Calculated properties

Task: estimate the MACE-MPA-0 (machine-learned potential) result for Mg2Pb3S3Se2 (R-3m) (-2% biaxial strain parallel to (10-10)).
Answer: mean atomic volume 24.1 Å³ per atom